Computed values

r2SCAN+rVV10 gives initially bare α-Al2O3(0001), after replacing 10.2 O per nm² by S (surface area of 1.37 nm² per cell) (remark: a rebuilt layer, which a real surface needn't reach) a number of broken back bonds per cell of 8.